H1 Mn2 Ni2 [Cmce], (010) slab
functional: r2SCAN
work function Φ: 4.48 eV

trigonal FeIr<sub>2</sub> [P-3m1, trigonal]
functional: r2SCAN
G-modulus: 140 GPa
elastic modulus (E): 361 GPa

cubic CdRh<sub>2</sub>Zn [Fm-3m, cubic]
functional: r2SCAN
crystal density: 10.72 g/cm^3
energy relative to competing phases: 79 meV/atom
E<sub>coh</sub> per atom: 3.57 eV per atom
N(E<sub>F</sub>): 0.54 per eV per atom

monoclinic Ag<sub>4</sub>Li<sub>6</sub>Mg<sub>5</sub>S<sub>20</sub>Si<sub>5</sub> [Pc, monoclinic]
functional: r2SCANh
magnetic moment: 0.00 Bohr magnetons per atom

monoclinic AuMnNbSiSn [C2/m, monoclinic]
functional: r2SCAN
remark: the magnetic order is undecided
largest atom-resolved magnetic moment: 3.65 Bohr magnetons
μ<sub>0M</sub>: 0.30 T
abs(P(E<sub>F</sub>)): 17 %
energy advantage of parallel spin alignment over the best alternative arrangement: 0.0 meV per magnetic atom

2H-AlP
functional: r2SCAN+rVV10
G-modulus: 50 GPa
elastic modulus (E): 126 GPa

K8SrCdW4ReO20(AsO4) [P1]
functional: HSE06
magnetic moment: 0.00 Bohr magnetons per atom

orthorhombic CuGaMoO<sub>5</sub> [Pbcn, orthorhombic]
functional: r2SCAN
crystal density: 5.75 g/cm^3
energy relative to competing phases: 35 meV/atom
E<sub>coh</sub> per atom: 5.08 eV per atom

monoclinic OSi<sub>2</sub>Ti<sub>5</sub> [P2<sub>1</sub>/m, monoclinic]
functional: r2SCAN
calculated E<sub>gap</sub>: 0.00 eV

rhombohedral CuNi<sub>2</sub>Si<sub>4</sub> [R-3m, rhombohedral]
functional: r2SCAN
E<sub>form</sub>: -0.28 eV per atom

trigonal O<sub>6</sub>ReSi<sub>2</sub> [P-31m, trigonal]
functional: LDA+U, by the generalised Bloch theorem
remark: with a gain too small to trust
spin-spiral period length 2π/q via the generalized Bloch theorem (GBT): 6 Å

tetragonal TeTm [I4<sub>1</sub>md, tetragonal]
functional: r2SCAN
bulk modulus B<sub>0</sub>: 69 GPa
experimental value: TeTm (Fm-3m): bulk modulus = 38 GPa (single crystal, 300 K, from (c11+2c12)/3)